Computed values

When RhFeTeO6 (P42nm, tetragonal) is calculated with r2SCAN+U, the 11 component of the elastic stiffness tensor in Voigt notation is 262 GPa, the 12 component of the elastic stiffness tensor in Voigt notation is 199 GPa, the 13 component of the elastic stiffness tensor in Voigt notation is 155 GPa, the 33 component of the elastic stiffness tensor in Voigt notation is 449 GPa, the 44 component of the elastic stiffness tensor in Voigt notation is 99.7 GPa and the 66 component of the elastic stiffness tensor in Voigt notation is 202 GPa.
We ran DFT-r2SCAN on YCr6S8 (R-3) and found that its 15 component of the elastic stiffness tensor in Voigt notation is 7.1 GPa.
We ran r2SCAN+rVV10 on C24H24CuN6O8S2 (P-1, triclinic) and found that its 24 component of the elastic stiffness tensor in Voigt notation is 0.0 GPa, its 25 component of the elastic stiffness tensor in Voigt notation is -2.9 GPa, its 26 component of the elastic stiffness tensor in Voigt notation is -4.8 GPa, its 34 component of the elastic stiffness tensor in Voigt notation is 26.7 GPa, its 35 component of the elastic stiffness tensor in Voigt notation is -29.6 GPa and its 36 component of the elastic stiffness tensor in Voigt notation is -9.7 GPa.
When ZrGeSb (P4/nmm, tetragonal) is calculated with DFT-r2SCAN, the 11 component of the elastic stiffness tensor in Voigt notation is 191 GPa, the 12 component of the elastic stiffness tensor in Voigt notation is 62.3 GPa, the 13 component of the elastic stiffness tensor in Voigt notation is 56.8 GPa, the 33 component of the elastic stiffness tensor in Voigt notation is 215 GPa, the 44 component of the elastic stiffness tensor in Voigt notation is 77.3 GPa and the 66 component of the elastic stiffness tensor in Voigt notation is 104 GPa.
We ran DFT-r2SCAN on Eu8In3 (P-1) and found that its 44 component of the elastic stiffness tensor in Voigt notation is 13.2 GPa, its 55 component of the elastic stiffness tensor in Voigt notation is 15.6 GPa, its 66 component of the elastic stiffness tensor in Voigt notation is 15.6 GPa, its 14 component of the elastic stiffness tensor in Voigt notation is 0.9 GPa, its 15 component of the elastic stiffness tensor in Voigt notation is -2.0 GPa and its 16 component of the elastic stiffness tensor in Voigt notation is 0.4 GPa.
When TlAsF6 (R-3) is calculated with DFT-r2SCAN, the 15 component of the elastic stiffness tensor in Voigt notation is -0.7 GPa.
We ran DFT-r2SCAN on ZnAg2Ba2O2Se2 (Cmce, orthorhombic) and found that its 11 component of the elastic stiffness tensor in Voigt notation is 75.2 GPa, its 12 component of the elastic stiffness tensor in Voigt notation is 36.6 GPa, its 13 component of the elastic stiffness tensor in Voigt notation is 36.6 GPa, its 22 component of the elastic stiffness tensor in Voigt notation is 115 GPa, its 23 component of the elastic stiffness tensor in Voigt notation is 32.2 GPa and its 33 component of the elastic stiffness tensor in Voigt notation is 115 GPa.
When Ga2Mn2Cr3 (R-3m, rhombohedral) is calculated with DFT-r2SCAN, the 11 component of the elastic stiffness tensor in Voigt notation is 198 GPa, the 12 component of the elastic stiffness tensor in Voigt notation is 42.4 GPa, the 13 component of the elastic stiffness tensor in Voigt notation is 34.1 GPa, the 33 component of the elastic stiffness tensor in Voigt notation is 211 GPa, the 44 component of the elastic stiffness tensor in Voigt notation is 46.3 GPa and the 14 component of the elastic stiffness tensor in Voigt notation is 39.9 GPa.